First-principles data

With r²SCAN+rVV10, we obtain for a surface O atom (bonded to 2 Zr, and to C of the adsorbate; 0.1 Å above the adsorbate-free surface's top heavy atom) beside intact adsorbed hexafluoroacetylacetone (enol) on clean m-ZrO2(-111) (θ = 0.75 nm⁻²) (remark: at best metastable, as a reacted form is lower) a smallest bond length d(O–Zr) of 2.15 Å, a distance from O to its farthest bonded Zr neighbor of 2.26 Å and an O–C bond length to the adsorbate of 1.39 Å.